Calculated properties

gaseous RuF2Cl⁺, quintet, cation of: chlorodifluororuthenium; PBE0-D3(BJ)//ωB97X-D3(BJ) (remark: the singlet is spin-contaminated, so the true gap may differ much; a ground state's spin is unsure); E(singlet) − E(quintet) 0.51 eV
CrB-type YSi (space group Cmcm), at the r2SCAN equilibrium geometry, lattice constants ordered c < a < b; DFT (r2SCAN); average Fermi velocity 5.20 ×10⁵ m/s
CH3C(CH3)NCCH on Co/Si-terminated CoSi(100); rev-vdW-DF2; minimum adsorbate–surface C–Si distance 1.89 Å; minimum adsorbate–surface C–Co distance 1.97 Å; minimum adsorbate–surface N–Si distance 1.92 Å; d_max(C-C) within the adsorbate 1.49 Å; longest carbon-nitrogen bond length in the adsorbate 1.43 Å
Σ53 (6-41)[11-2] symmetric tilt grain boundary in rock-salt TiN; DFT (r2SCAN) (remark: not checked against measurements); work of separation 3.05 J/m^2
gas-phase bond fission of AuI2 yielding AuI + I; CCSD(T)//ωB97X-D3(BJ) (remark: not checked against measurements); dissociation energy at 0 K 1.77 eV
bare W(110), reaction Ru(tmm)(CO)3 → C7H5O3Ru* + H* (by C-H scission; Ru(tmm)(CO)3 = tricarbonyl(trimethylenemethane)ruthenium) at a full inhibitor layer of pyridine (bound by pyridine → C5H4N* + ½ H2; 4.7 per nm²), less one molecule per cell,, 1.48 nm² cell; rev-vdW-DF2//r²SCAN+rVV10 (remark: not checked against measurements; the inhibitors move aside, over an unknown barrier; the top may be a constrained point on the way into the layer); E_TS relative to the separated reactants 0.41 eV; TS energy on the inhibited surface relative to that on the uninhibited surface, each at its best site 5.41 eV
amorphous HfO2 surface with an OH density of 6.7 nm⁻², (cyclopentadienyl)tris(dimethylamido)hafnium adsorbed on a full inhibitor layer of trimethoxy(propyl)silane (bound by Si(nPr)(OMe)3 + H* → SiC5H13O2* + CH4O; 2.5 per nm²), surface cell area 1.19 nm²; rev-vdW-DF2//r²SCAN+rVV10 (remark: not checked against measurements; one patch of a glass that a learned potential made); molecular E_ads, negative for exothermic adsorption -0.61 eV
hydroxylated m-ZrO2(-111) with 4.5 bridging OH/nm², reaction O-H* + MoO2Cl2 → O-MoO2Cl* + HCl at a full inhibitor layer of acetylacetone (enol) (bound by Hacac + OH* → C5H7O2* + H2O; 3.0 per nm²), less one molecule per cell,, surface cell area 1.33 nm²; rev-vdW-DF2//r²SCAN+rVV10 (remark: not checked against measurements; from a constrained structure, not a true saddle; the reference layer relaxed to a lower form); E_TS relative to the separated reactants -1.34 eV; TS energy on the inhibited surface relative to that on the uninhibited surface, each at its best site 0.37 eV